compound; space group; system; method; remark; result
hafnium nitride HfN; Fm-3m; yttrium impurity atoms dissolved, chemical-potential range limited by precipitation of the pure elements or by vacancies forming spontaneously, without other compounds as competing phases; r2SCAN meta-GGA; this method missed its lab check; "equilibrium activation energy Q for diffusion via Hf vacancies in the Hf-rich limit, measured from its lowest-energy site 5.53 eV; equilibrium activation energy Q for diffusion via Hf vacancies in the N-rich limit, measured from its lowest-energy site 4.64 eV"
hafnium boride HfB2; P6/mmm; manganese impurity atoms dissolved, chemical-potential range limited by precipitation of the pure elements or by vacancies forming spontaneously, without other compounds as competing phases; PBEsol on r2SCAN geometries; "the same calculation in r2SCAN missed its lab check; may not be converged with the cell's size; this route is in doubt"; "equilibrium activation energy Q for diffusion via Hf vacancies in the Hf-rich limit, measured from its lowest-energy site 10.55 eV; equilibrium activation energy Q for diffusion via Hf vacancies in the B-rich limit, measured from its lowest-energy site 7.31 eV"